Computed values

wurtzite-derived Mg2SbN3 was studied in r2SCAN meta-GGA, where its calculated energy gap equals 1.98 eV.

Within r²SCAN+rVV10, the (40-1) surface of Bi14O16(SO2)(SO4)4 (C2) (remark: may be polar) is found to have an E_surf of 0.66 J/m².